Simulation summary

Q: What does r2SCAN+rVV10 on rescaled r2SCAN geometries give for carbon trapped by the tantalum vacancy in TaN (space group P-6m2) (C next to 1 N, host N displaced off the lattice sites, including the vacancy's formation, C taken from CH4 with release of H2, removed Ta referred to the pure element) (remark: not checked against measurements)?
A: The solution energy (without zero-point energy) is 8.07 eV and the solution energy (with zero-point energy from r2SCAN) is 7.54 eV.

Q: What does PBEsol on rescaled r2SCAN geometries give for fluorine trapped by the silicon vacancy in NiSi (space group Pnma) (F next to 3 Ni, including the vacancy's formation, F taken from F2 gas, removed Si referred to the pure element) (remark: not checked against measurements)?
A: The solution energy (without zero-point energy) is 0.52 eV and the solution energy (with zero-point energy from r2SCAN) is 0.54 eV.

Task: estimate the r2SCAN+rVV10 result for one H2 molecule in a-TiO2 (at one cell's lowest site, centred 2.45 Å from the nearest atom of the undisturbed glass, closest contact H to O 2.14 Å) (remark: not checked against measurements; a learned potential made the glass).
Answer: solution energy (from the free gas, negative if bound) 0.12 eV and zero-point correction to the solution energy 0.13 eV

Q: What does PBEsol on rescaled r2SCAN geometries give for a N interstitial defect (N_i) in Ti (space group P6_3/mmc) (most stable site, N next to 6 Ti, N taken from NH3 with release of H2) (remark: the same calculation in r2SCAN missed its lab check on heats of solution)?
A: The solution energy (without zero-point energy) is -2.91 eV and the solution energy (with zero-point energy from r2SCAN) is -3.32 eV.

Task: estimate the r2SCAN meta-GGA result for an extra Au atom in amorphous Ta50Si20N30 (relaxed from the largest voids, mean over sites) (remark: not checked against measurements; a learned potential made the glass; the glass settled further at some sites).
Answer: solution energy (against bulk Au) 0.59 eV

Q: What does rev-vdW-DF2 on r2SCAN+rVV10 geometries give for one NH3 molecule in amorphous porous organosilicate (SiCOH) with a 2:3 molar ratio of methyl groups to silicon (Si27C18O45H54 structural model) (at one cell's lowest site, centred 2.71 Å from the nearest atom of the undisturbed glass, closest contact H to H 2.30 Å) (remark: not checked against measurements; the glass is a bond-switching model)?
A: The solution energy (from the free gas, negative if bound) is -0.38 eV.

Task: estimate the optB86b-vdW on r2SCAN geometries result for W substituting for Ti (W_Ti) in TiTaN2 (space group I4_1/amd) (an ordered alloy) (remark: not checked against measurements).
Answer: solution energy (against bulk W and bulk Ti) 3.96 eV

Task: estimate the RPBE on rescaled r2SCAN geometries result for fluorine trapped by the aluminum vacancy in CuAl2 (space group I4/mcm) (F next to 2 Al, including the vacancy's formation, F taken from F2 gas, removed Al referred to the pure element) (remark: not checked against measurements).
Answer: solution energy (without zero-point energy) -1.99 eV and solution energy (with zero-point energy from r2SCAN) -1.97 eV

Task: estimate the r2SCAN meta-GGA result for Ru substituting for Co (Ru_Co) in CoSi2 (space group Fm-3m) (remark: not checked against measurements).
Answer: solution energy (against bulk Ru and bulk Co) 0.68 eV

Q: What does PBEsol on r2SCAN geometries give for a Co interstitial defect (Co_i) in WN (space group Pm-3m) (remark: not checked against measurements)?
A: The solution energy (against bulk Co) is 0.98 eV.

Task: estimate the r2SCAN meta-GGA result for Co substituting for Ta (Co_Ta) in Ta4N5 (space group I4/m) (rich limits set by the pure elements or spontaneous vacancies, ignoring other compounds) (remark: not checked against measurements).
Answer: solution energy (Ta-rich, Co from bulk Co) 2.56 eV and solution energy (N-rich, Co from bulk Co) 0.60 eV

Task: estimate the HSE06 on r2SCAN geometries result for an extra Ca atom in organosilicate glass (SiCOH) with one methyl group to three Si (charge 0, mean over cells' lowest sites) (remark: not checked against measurements; the glass is a bond-switching model).
Answer: solution energy (against a free Ca atom) -2.00 eV